DFT results

Crystal, Space group, Functional, Energy of formation [eV per atom]
Hf3Ru2Ir, "P4/mmm, #123", PET-OMat-S (machine-learned potential), -0.83
Mg2ScSn3, "Cmmm, #65", DFT (LDA), -0.37